DFT results

r2SCAN+SOC gives Ta substituting for Ca in Ca2Pd3Ga in R-3m (6.25% Ta) a DOS near E_F (about ±0.4 eV) of 0.437 states/eV per atom.
HSEsol gives Hf_Zr in Zr2Ir2NiCuAl2 in No. 115 (doped with 25% hafnium) a DOS near E_F (about ±0.4 eV) of 0.493 states/eV per atom.
DFT (r2SCAN) gives neutral V_Mg (next to 1 Bi, 1 In and 10 Mg) in Mg14InBi in No. 187 (supercell of 48 atoms) (remark: doubtful) a DOS near E_F (about ±0.4 eV) of 0.372 states/eV per atom.
hybrid DFT (HSE06) predicts that In_Hf in Hf2Ge in No. 140 (site fraction 1/16) has a DOS near E_F (about ±0.4 eV) of 0.352 states/eV per atom.
LDA (VWN) gives Sn_Sb (site 1 of 2) in Pd12InSb3 in No. 123 (site fraction 1/6) a DOS near E_F (about ±0.4 eV) of 0.414 states/eV per atom.
rVV10 gives TaSe3 in No. 11 a DOS near E_F (about ±0.4 eV) of 0.196 states/eV per atom.
rMS-RPBEl predicts that Cd_Pd in CsCl-type ScPd (site fraction 1/16) has a DOS near E_F (about ±0.4 eV) of 0.643 states/eV per atom.
DFT (r2SCAN) predicts that Ag_Mo in ordered TaW0.5Mo0.5 in No. 216 (site fraction 1/8) has a DOS near E_F (about ±0.4 eV) of 0.696 states/eV per atom.
DFT-LDA predicts that a neutral Sb vacancy in InGa3As3Sb in R3m (32-atom cell) has a DOS near E_F (about ±0.4 eV) of 0.145 states/eV per atom.
HSEsol predicts that As_Ge (next to 2 Ge, 3 Si and 5 W) in W4MoGe5Si5 in No. 1 (site fraction 1/10) has a DOS near E_F (about ±0.4 eV) of 0.131 states/eV per atom.
vdW-DF2 gives Mg_Zn in BaLaZn2Si2 in No. 164 (site fraction 1/8) a DOS near E_F (about ±0.4 eV) of 0.533 states/eV per atom.
MS-PBEl predicts that MgCd7Si4 in P-43m has a DOS near E_F (about ±0.4 eV) of 0.200 states/eV per atom and an E_mix (ref. Mg2Si and Cd2Si, both Fm-3m) of -5.367 meV per atom.
HSE06+D3(BJ) gives Nb_W (site 1 of 3) in TaW3S5Se3 in No. 156 (site fraction 1/9) a DOS near E_F (about ±0.4 eV) of 0.205 states/eV per atom.
vdW-DF-cx predicts that ordered Hf0.25Zr0.75N in No. 187 has a DOS near E_F (about ±0.4 eV) of 0.271 states/eV per atom.
DFT (PBEsol) predicts that neutral Sb_In (site 1 of 3) in In3Au4Sb3Bi2 in No. 8 (supercell of 36 atoms) has a DOS near E_F (about ±0.4 eV) of 0.391 states/eV per atom.
DFT (r2SCAN) predicts that Br_S (site 1 of 2) in La4PtSeS2 in No. 10 (site fraction 1/8) has a DOS near E_F (about ±0.4 eV) of 0.645 states/eV per atom.
rev-vdW-DF2 predicts that I_Te (site 2 of 5) in La4SbTe7 in No. 115 (site fraction 1/14) has a DOS near E_F (about ±0.4 eV) of 0.214 states/eV per atom.
DFT (PBEsol) gives PuRh3 in No. 221 a DOS near E_F (about ±0.4 eV) of 3.494 states/eV per atom.
mBEEF predicts that La_Ca in CaAu2Al in No. 194 (site fraction 1/8) has a DOS near E_F (about ±0.4 eV) of 0.404 states/eV per atom.
DFT-LDA gives MnGe2 in I4/mcm a DOS near E_F (about ±0.4 eV) of 0.751 states/eV per atom, a spin polarization near the Fermi level of 7.53 % and a maximum atom-resolved spin moment of 1.519 μB.
optPBE-vdW predicts that Bi2Sb3GaTe9 in No. 8 has a DOS near E_F (about ±0.4 eV) of 0.202 states/eV per atom.
DFT (PBEsol) predicts that neutral V_Al in Nb2Al in No. 140 (supercell of 24 atoms) has a DOS near E_F (about ±0.4 eV) of 0.832 states/eV per atom.
DFT (r2SCAN) gives a neutral Hf vacancy (site 4 of 4) in Hf8Al4CN3 in P-3m1 (48-atom cell) a DOS near E_F (about ±0.4 eV) of 0.329 states/eV per atom.
SCAN predicts that ZrRuGe in No. 62 (remark: doubtful: the average over energy may be far from the value at the Fermi level itself, and can even change the other way) has a DOS near E_F (about ±0.4 eV) of 0.415 states/eV per atom.